monoclinic hafnium(IV) oxide [P21/c], lead-on-hafnium substitution, spin state with total moment 1 μB for defect charge +1 and 0 μB for defect charge 0 by HSE (remark: the host also self-traps holes; from an extrapolated curve; such barriers missed their lab check, and real ones can be far lower) -> classical hole capture barrier at charge 0 from the configuration coordinate diagram 0.16 eV, non-radiative hole-capture barrier by Marcus theory, starting from charge state 0 0.18 eV
gas-phase dissociation MoO2EtCl → Mo(O)EtCl + O by ωB97M-V//ωB97X-D3(BJ) (remark: not checked against measurements; a ground state's spin is unsure) -> bond dissociation energy (BDE) at 0 K 6.17 eV
non-crystalline In–Ga–Zn oxide with [In]:[Ga]:[Zn] = 4:2:3, O atom (bonded to 1 In and 2 Ga; 3.24 Å from the defect) at interstitial H (charge +1; as a hydroxyl; nearest metals Zn at 2.4 Å, In at 2.5 Å, Zn at 2.6 Å, In at 2.7 Å and Ga at 3.0 Å) by LAK on r2SCAN geometries (remark: such values missed their lab check; a learned potential made the glass) -> C_Q (e²qQ/h) of ¹⁷O 4.72 MHz
a-Ga-Zn-O (cation ratio Ga:Zn = 1:5), Ga atom (bonded to 4 O; 3.88 Å from the defect) at an O vacancy holding one H (charge -1; as H on metal; the missing O was bonded to 4 Zn; nearest metals Zn at 1.4 Å, Zn at 1.6 Å, Zn at 1.8 Å, Zn at 2.2 Å and Zn at 3.6 Å) by r²SCAN (remark: such values missed their lab check; a learned potential made the glass; metals trap two of the electrons, and in HSE06 such forms are almost never as stable as charge +1) -> ⁷¹Ga C_Q 29.7 MHz, EFG asymmetry parameter η 0.62
CH2C* dissociation into CH2* and C* on the Si-terminated Mo3Si(110) surface by RPBE//rev-vdW-DF2 (remark: not checked against measurements) -> ΔrE for separately adsorbed species 1.20 eV
a-Al2O3 with a surface OH coverage of 7.2 per nm², reaction O-[C3H7Cl2Si]* + MoO2Cl2 → O-MoOCl2(O[C3H7Cl2Si])* at a full inhibitor layer of trichloro(propyl)silane (bound by Si(nPr)Cl3 + H* → SiC3H7Cl2* + HCl; 2.7 per nm²), less one molecule per cell,, supercell area of 1.11 nm² by HSE06-D3(BJ)//r2SCAN+rVV10 (remark: not checked against measurements; one patch of a glass that a learned potential made; the slab has a lower form) -> ΔEr for forming the adsorbed products from the non-interacting reactants -1.01 eV
O vacancy near the interface of SiO2 on both polar faces of 4H-SiC, 0.9 Å into the amorphous SiO2 from interface 1, the Si face, (0001), of 4H-SiC against SiO2, total charge 0, reaction: Si-Si + H2O → Si-OH + H-Si by HISS (remark: one path at one site in one model; the bonds that change differ from those named; an end point may not be fully relaxed; more than one step, with one saddle converged; not checked against measurements) -> Ea (forward) 2.09 eV, activation energy of the reverse reaction 2.57 eV
initially bare β-Si3N4(10-10), after adsorbing 3.0 Cl per nm², 1.32 nm² cell by r2SCAN+rVV10 (remark: a rebuilt layer, which a real surface needn't reach) -> q_Cl from Bader charge analysis, averaged over added Cl with 1 Si in the first coordination shell -0.78 e, mean Cl-Si bond length for added Cl bonded to 1 Si 2.040 Å
tantalum cluster (n = 6) on a bare TiN(100) substrate, not reacted with the substrate by r2SCAN+rVV10 (remark: this method missed its lab check; a larger cell may hold a lower, longer shape; the program warned about an electronic state) -> energy of the heaped or upright form less the flat-lying form 1.30 eV
amorphous InGaZnO4, O atom (bonded to 1 In and 3 Zn at 1.93 to 2.33 Å), defect-free, quenched sample 5 by HSE06 on r2SCAN geometries (remark: such values missed their lab check; a learned potential made the glass) -> C_Q (e²qQ/h) of ¹⁷O 3.08 MHz
HfO2 (polar orthorhombic Pca2₁) doped with Y on 6.25% of the cation sublattice and charge-balanced by vacancies on 1.56% of O sites, (001)-oriented film, ε = -3% (biaxial), one Hf30Y2O63 special quasirandom structure, monodomain, x1 along the long cell axis, x3 along P referenced to fluorite by r2SCAN+rVV10 -> frozen-ion elastic constant C33 473 GPa
a-In-Zn-O (cation ratio In:Zn = 1:3), O atom (bonded to 2 In and 2 Zn at 1.95 to 2.16 Å), pristine, quenched model 4 by r²SCAN (remark: such values missed their lab check; a learned potential made the glass) -> C_Q (e²qQ/h) of ¹⁷O 3.14 MHz, EFG asymmetry parameter η 0.81
Si(110), with one H on each top Si atom, then modified (added H: 4.8 per nm²), recoil ejection of SiH3 from the surface, kick along the outward normal to the group SiH3 as a whole, which has 1 Si-Si bond to the surface and whose Si lies 0.97 Å below the highest atom, 1.25 nm² cell at 0 K by RPBE on r2SCAN geometries (remark: the same calculation in r2SCAN missed its lab check on differences between elements' cohesive energies) -> energy to remove a neutral SiH3 fragment to infinity without any relaxation 2.54 eV
OsAl [Pm-3m], B migration by the interstitial mechanism, under 1 bar each of B2H6 and H2, as if the solution stayed dilute and no compound formed by r2SCAN+rVV10 + harmonic transition-state theory on rescaled r2SCAN geometries and vibrations (remark: not checked against measurements) -> base-10 logarithm of the permeability in atoms per meter per second at 100 °C -8.2
gaseous TaCl4(NMe2), name: tetrachloro(dimethylamido)tantalum by B2GP-PLYP-D3(BJ)//ωB97X-D3(BJ) (remark: not checked against measurements) -> VIE 9.76 eV, adiabatic ionization energy (AIE) 8.55 eV, VEA 1.56 eV, adiabatic electron affinity (EA_a) 1.87 eV, anion VDE 2.20 eV
F-transfer step from adsorbed AlH3F to the Ru(0001) surface, AlH3F* → AlH3* + F* by RPBE//rev-vdW-DF2 (remark: this method puts whole depositions too far uphill) -> ΔrE for separately adsorbed species 2.00 eV